DFT results

harmonic transition-state theory on RPBE//rev-vdW-DF2 run on surface step CHCCHCHCC* + O* → CCCHCHCC* + OH* on the (111) face of molybdenum finished: log10(kf/s⁻¹) at 200 °C, per site at unit coverages = 1.8, log10(kf/s⁻¹) at 300 °C, per site at unit coverages = 3.7, log10(kf/s⁻¹) at 400 °C, per site at unit coverages = 5.1, log10 kb (s⁻¹ per site, unit coverages) at 300 °C = 4.6
harmonic transition-state theory on r2SCAN+rVV10//rev-vdW-DF2 run on the reaction RhO(cod)* → Rh(cod)* + O* on Rh(211), cod: 1,5-cyclooctadiene (remark: the same calculation in rev-vdW-DF2 missed its lab check on barriers; the slab's lower magnetic state isn't used) finished: log10 k_fwd (s⁻¹) at 200 °C = 9.9, log10 k_fwd (s⁻¹) at 300 °C = 10.5, log10 k_fwd (s⁻¹) at 400 °C = 10.8, log10 kb (s⁻¹ per site, unit coverages) at 300 °C = 6.3